Computed values

DFT (r2SCAN) predicts that the Hf-Rh-Au compound Hf₂Rh₂Au [P4/mbm, No. 127] has a volume of 17.6 Å³ per atom.

DFT (r2SCAN) gives rh-indium(III) oxide an energy of formation of -1.86 eV per atom. As measured, In2O3 (R-3c) has a formation enthalpy of -925.92 kJ/mol (α, 298 K).

r2SCAN+D4 predicts that a neutral S-on-As antisite in AgCu2AsS4 [I-42m] (40-atom cell, from the pure elements) has a defect formation energy of 2.16 eV.

PET-OMat-S+D3(BJ) (machine-learned potential) gives Zr₂TiS₃Se₃ [R3, No. 146] an energy of formation of -1.41 eV per atom.

DFT (r2SCAN) gives neutral Cu on the Rh site (Cu_Rh) (site 1 of 2) in Rh-Cu compound Rh₃Cu [I4/mmm, No. 139] (32-atom cell) a mean outward shift of the defect site's first shell of neighbours of -0.012 Å and a largest shift of a host atom of 0.025 Å.

revTPSS predicts that a neutral S-on-Se antisite (site 1 of 2) in Cd4SSe2Te [R3m] (32-atom cell, from the pure elements) (remark: doubtful: it includes the strain energy of another functional's geometry) has a defect formation energy of 0.01 eV.

r2SCAN+SOC gives substitutional Hf on the Sc site (Hf_Sc) (8-fold site) in Sc-Pt-Pd-Ag compound Sc₄Pt₂PdAg [R3̄m, No. 166] (1 in 16) a density of states within about 0.4 eV of the Fermi level of 0.636 states/eV per atom.

mBEEF gives the potassium gold bromide K₂AuBr₅ [C2/m, No. 12] (remark: doubtful: it includes the strain energy of another functional's geometry) an energy of formation of -1.20 eV per atom.

DFT (r2SCAN) gives a (010) film of NbW2Mo (about 9 Å thick (on the ordered crystal's own axes)) a theoretical band gap of 0.00 eV.

DFT (r2SCAN) predicts that substitutional Pb on the Sn site (Pb_Sn) (next to 4 Sn and 2 Te) in tin telluride Sn₃Te [P4/mmm, No. 123] (1 in 24) has a density of states within about 0.4 eV of the Fermi level of 0.412 states/eV per atom.

r2SCAN+rVV10 gives the (112̄0) facet of Ge₃Si₂C [P3m1, No. 156] (9.2 Å film) an electron affinity of 4.61 eV.

DFT (r2SCAN) gives the (100) facet of bismuth oxysulfide [Pnnm, No. 58] (7.6 Å film) an electron affinity of 3.11 eV.

HISS predicts that the (100) surface of SrAu2SiSe4 [I222] (16.4 Å film) (remark: doubtful: it includes the strain energy of another functional's geometry) has a surface energy of 0.40 J/m².

hybrid DFT (HSE06) predicts that a (110) film of HfTa2Mn3 (about 9 Å thick, with Re for the outermost Mn) has a theoretical band gap of 0.00 eV.

DFT (r2SCAN) predicts that neutral Y on the Ir site (Y_Ir) in Mg-Y-Ir compound MgYIr₄ [F4̄3m, No. 216] (24-atom cell) has a density of states within about 0.4 eV of the Fermi level of 0.671 states/eV per atom.

r2SCAN+D4 gives neutral Ga on the As site (Ga_As) (site 1 of 2) in Ga₄As₃Sb [I4̄2m, No. 121] (40-atom cell) a theoretical widest gap near the Fermi level of 0.499 eV and a theoretical gap between filled and empty levels of 0.000 eV. In experiments on GaAs0.75Sb0.25 (alloy, F-43m), the band gap is 1.08 eV (film, 300 K, photoemission).